- Y2Al3Si2 [C2/m]: PBE energy of formation -0.6 eV/atom
- SnCaK2O4 [C2/m, #12]: r2SCAN energy of formation -2.1 eV/atom
- TaI3Br [P-1]: r²SCAN+rVV10 energy of formation -0.7 eV/atom
- TcTaSi [Pnma, #62]: PBE energy of formation -0.5 eV/atom
- NiBaO2 [Cmcm, #63]: PBE energy of formation -1.8 eV/atom
- KAgF2 [Fd-3m]: r2SCAN energy of formation -2.0 eV/atom
- Li3SmSb2 [P-3m1]: r2SCAN energy of formation -1.0 eV/atom
- Ni3Mn2TiSb3 [Imm2, #44]: r2SCAN energy of formation -0.5 eV/atom
- IrMn3H [P63/mmc, #194]: r2SCAN energy of formation -0.3 eV/atom
- V2OF3 [Cmcm, #63]: r2SCAN energy of formation -3.0 eV/atom
- P2O2F4 [Cm, #8]: PBE+D3 energy of formation -2.2 eV/atom
- AuAgK2F8 [Fmmm, #69]: r2SCAN energy of formation -1.9 eV/atom
- Mo2MnLiO8 [P-1, #2]: r²SCAN+U energy of formation -2.0 eV/atom
- Mn3LiO4 [P-4m2, #115]: r2SCAN energy of formation -2.0 eV/atom
- Ho3ScO6 [R-3]: PBE energy of formation -3.6 eV/atom
- Au2Ni3Ti [R3m, #160]: r2SCAN energy of formation -0.2 eV/atom